DFT results

At the r2SCAN meta-GGA level, ZrFe5Si3 (space group P4/mmm) shows a bulk elastic modulus of 166 GPa.
According to r2SCAN meta-GGA, MnAuSb₂ (space group Pm) has a Mn 3d partial density of states at the Fermi level per eV per Mn atom of 0.32, an Au 5d partial density of states at the Fermi level per eV per Au atom of 0.10, a Sb 5s partial density of states at the Fermi level per eV per Sb atom of 0.031 and a Sb 5p partial density of states at the Fermi level per eV per Sb atom of 0.49.
At the r2SCAN+rVV10 level, KTlB₂Cl₈ (space group R3̄) shows a B-site Vzz of -0.166 ×10²¹ V/m², a η of the EFG at B of 0.00, an absolute value of eQV_zz/h at the boron nucleus of 0.163 MHz and a maximum boron nuclear quadrupole resonance (NQR) frequency of 0.082 MHz.
According to r2SCAN+rVV10, bismuth monosulfide (BiS) (space group Cm) has a Bi 6s partial density of states at the Fermi level per eV per Bi atom of 0.005, a Bi 6p partial density of states at the Fermi level per eV per Bi atom of 0.055 and a S 3p partial density of states at the Fermi level per eV per S atom of 0.029.
According to r2SCAN+rVV10, SrCaHgP₂ (space group Cmc2₁) has an electron DOS mass mde of 0.20 m0, an effective density of states for electrons at T = 300 K of 2.2e+18 cm⁻³, an energy separation between the two lowest conduction bands of 0.38 eV, an effective mass of holes of 0.32 m0, a density-of-states mass md* for holes of 0.39 m0 and a valence band effective density of states Nv at 300 K of 6.2e+18 cm⁻³.
According to HSE06 hybrid DFT, NiMn₃O₈ (space group R3̄m) has a theoretical electronic band gap of 2.52 eV.
According to r2SCAN meta-GGA, NaY2BiO6 (space group R3) has an electron DOS mass mde of 0.75 m0, an effective density of states for electrons at T = 300 K of 1.6e+19 cm⁻³, an energy separation between the two lowest conduction bands of 4.10 eV, an effective mass of holes of 16 m0, a density-of-states mass md* for holes of 27 m0 and a valence band effective density of states Nv at 300 K of 3.6e+21 cm⁻³.
At the r2SCAN meta-GGA level, AgSnSeF (space group P4/nmm) shows a band gap pressure coefficient of 18.3 meV/GPa, a theoretical dE_g/d ln V of -1.17 eV, a theoretical direct-gap volume deformation potential aV of 1.08 eV and a bulk modulus B of 63.7 GPa.
At the r2SCAN+rVV10 level, K₈Bi₂Po (space group Immm) shows an average volume of potassium atoms by Bader partitioning of 26.3 Å³, an average volume of bismuth atoms by Bader partitioning of 79.8 Å³ and an average volume of polonium atoms by Bader partitioning of 78.8 Å³.
At the r2SCAN+U+rVV10 level, TlAg₂MoCl₈ (space group P1̄) shows an energy above the convex hull of 18 meV/atom, a crystal density of 4.49 g/cm3 and a formation energy with SOC of -0.907 eV/atom.
According to r2SCAN+U, LiMnScCl6 (space group P-31c) has an electron DOS mass mde of 6.6 m0, an effective density of states for electrons at T = 300 K of 4.2e+20 cm⁻³, an E(next same-spin CB) − E(lowest CB) of 0.01 eV, an effective mass of holes of 6.7 m0, a density-of-states mass md* for holes of 9.9 m0 and a valence band effective density of states Nv at 300 K of 7.8e+20 cm⁻³.
According to r2SCAN meta-GGA, Ca₃Be₂(HPO₄)₂(PO₄)₂·4H₂O (space group P1̄) has a shear elastic modulus of 35.2 GPa, a tensile modulus of 87.7 GPa, a Poisson ratio (ν) of 0.24, a crystal density of 2.58 g/cm3, a bulk modulus B of 56.5 GPa and a universal anisotropy factor AU of 0.67. Measurements on it find a density of 2.54 g/cm³ (parafransoletite, specific gravity).